Simulation summary

According to PBEsol, Mo6PtAl in Pm-3, #200 has a lattice constant a of 4.943 Å, a mass per unit volume of 10.97 g/cc, an average nearest-neighbor distance of 2.514 Å, a smallest first-neighbour distance of molybdenum of 2.431 Å and a longest Mo bond length in the first coordination shell of 3.027 Å.
At the PET-MAD-S 1.6 (machine-learned potential) level, AgCu2Sn in Fm-3m, #225 shows a mean atomic volume of 15.7 A^3/atom.
At the PET-OMat-S (machine-learned potential) level, BiOBr in Pnma, #62 (+2.25% biaxial strain in the (001) plane) shows an E(ε) − E(0) of 4.382 meV atom⁻¹ and a mean in-plane stress σ∥ (positive = tensile) of 1.239 GPa.
According to PBEsol, NiTi in R-3m, #166 has a density of states within about 0.2 eV of the Fermi energy of 1.215 states/eV per atom and a mean Fermi velocity ⟨vF⟩ of 2.516 10⁵ m/s.
At the r2SCAN level, Co2MnFe3O8 in R-3m, #166 shows a total magnetic moment per atom of 0.91 μ_B/atom.
At the PBEsol level, CdBe2N2 in P-3m1, #164 (on the lattice of MgBe2N2) shows an average nearest-neighbor distance of 1.769 Å and a ⟨dNN⟩ (Cd site, 6-fold coordination) of 2.278 Å.
According to LAK, monoclinic HfO2 (at 12 GPa) has a calculated bandgap of 5.40 eV. Experiment gives HfO2 (monoclinic, P21/c) at ambient pressure a band gap of 5.7 eV.
At the PBEsol level, Ru2NiAg in R-3m (on the lattice of Ru2NiCu) shows an average nearest-neighbor distance of 2.488 Å and a ⟨dNN⟩ (Ag site, 12-fold coordination) of 2.662 Å.
At the PBE level, AlB2-type NbB2 shows a C13 of 185.7 GPa, a C33 of 436.1 GPa, a C44 of 218.4 GPa, a polycrystalline Poisson's ratio ν (Hill average) of 0.212, a longitudinal wave velocity of the polycrystalline aggregate of 9.071 km s⁻¹ and a transverse acoustic velocity vT in polycrystalline form of 5.486 km s⁻¹.
According to LDA, MgBe2N2 in P-3m1, #164 has a C33 of 447.8 GPa, a C44 of 173.9 GPa, a polycrystalline Poisson's ratio ν (Hill average) of 0.153, a longitudinal wave velocity of the polycrystalline aggregate of 11.94 km s⁻¹, a transverse acoustic velocity vT in polycrystalline form of 7.640 km s⁻¹ and a θD^el of 1284 K.
At the SevenNet-l3i5 (machine-learned potential) level, Mo4FeNiB4 in C2/m, #12 shows a K0 of 302 GPa.
According to PBEsol, CuSnO3 in R-3, #148 (on the lattice of MnSnO3) has a density of states within about 0.2 eV of the Fermi energy of 0.886 states/eV per atom and a highest spin moment of any atom of 0.554 μB.